Simulation summary

When a neutral scandium vacancy in Sc5Ge4 (Pnma) (4c site (0.21, 0.25, 0.0), under Sc-rich conditions) is calculated with DFT (r2SCAN), the formation energy E_f is 2.82 eV.
When a phosphorus substitutional on silicon in MgCa4Si2N6 (Fddd) (growth conditions most conducive to defect formation) is calculated with r2SCAN with HSE06 band edges (remark: further charges may be stable), the midgap formation energy is 0.33 eV.
When a small electron polaron in In2Sr2O5 (C2/m) is calculated with DFT (r2SCAN) (remark: no self-trapped carrier was found), the self-trapping energy is 0.00 eV.
We ran DFT (r2SCAN) on Ni9Y2La(10-11) surface (R-3m) (Ni-terminated, with Y beneath) and found that its work function φ is 3.40 eV.
We ran hybrid DFT (HSE06) on ZnBeGe2As4(110) surface (I-4) (BeGeAs2-terminated, with As beneath, from the bulk band edges) and found that its electron affinity χ is 4.06 eV.
When a magnesium substitutional on scandium in yttrium scandate (YScO3) (Ibca) (crystallographic site 8b, atomic coordinates (0.25, 0.25, 0.25)) is calculated with r2SCAN with HSE06 band edges, the acceptor ionization energy (−1/0) is 1.01 eV and the (−1/0) CTL below the CBM is 4.60 eV.
When vacancy-mediated barium self-diffusion in BaMn2O9P2 (C2) (ion charge: 2, path: the easiest) is calculated with r2SCAN+U on a learned potential's paths, the migration energy barrier is 2.13 eV.
We ran hybrid DFT (HSE06) on VZrF6(100) surface (Fm-3m) (terminated by a half layer of F, with ZrVF4, 2 F and ZrVF4 beneath, from the bulk band edges) and found that its electron affinity χ is 2.54 eV.
When C8H18Cu3N12O6S2(1-10) surface (P-1) (terminated by H (out of HN), with a half layer of H, N (out of HN) and H beneath, from the bulk band edges) is calculated with r2SCAN+rVV10, the ionization potential (IP) is 5.43 eV.
We ran DFT (r2SCAN) on Ru2Mg3Y4(001) surface (P2/m) (Mg-terminated, with Y beneath) and found that its scalar surface stress ½ Tr f (positive if tensile) is 1.5 N/m.
When interstitial H in LaMg3Bi3 (R-3) (in the growth that favours it most) is calculated with r2SCAN+rVV10 with HSE06 band edges, the formation energy (charge +1, Fermi level at VBM) is 1.53 eV, the formation energy (charge 0, Fermi level at VBM) is 1.51 eV, the formation energy (charge -1, Fermi level at VBM) is 1.52 eV and the formation energy (charge -2, Fermi level at VBM) is 2.81 eV.
We ran DFT (r2SCAN) on Mg3SeS2(010) surface (Immm) (Mg3SeS2-terminated, with Mg3SeS2 beneath, from the bulk band edges) and found that its electron affinity χ is 2.35 eV.